First-principles data

COH adsorbed on the Ru (10-11) facet | rev-vdW-DF2 | nearest-neighbour C_ads–Ru_surf distance 2.13 Å | length of the C–O bond in the adsorbed state 1.37 Å | length of the O–H bond in the adsorbed state 0.98 Å